According to r²SCAN+SOC, C14H20O3 in P-1 has a VB spin splitting of 0.00 meV, a VB spin-splitting coefficient α of 0.00 eV Å, a spin-splitting energy ΔE (CB) of 0.00 meV and a conduction band spin splitting parameter α_c of 0.00 eV Å.
According to r²SCAN+SOC, Ba2WN3 in P-1 has a VB spin splitting of 0.00 meV, a VB spin-splitting coefficient α of 0.00 eV Å, a spin-splitting energy ΔE (CB) of 0.00 meV and a conduction band spin splitting parameter α_c of 0.00 eV Å.